| compound | space group | system | functional | remark | heat of solution of silver (references: bulk Ag and bulk Ta) [eV] |
|---|---|---|---|---|---|
| Ta$_{4}$N$_{3}$ | I4/mmm | Ag substitutional on Ta ($\mathrm{Ag_{Ta}}$), vacancy-ordered rock-salt structure, lowest-energy inequivalent site | r²SCAN | not checked against measurements; the ideal crystal is unstable in this method | 2.71 |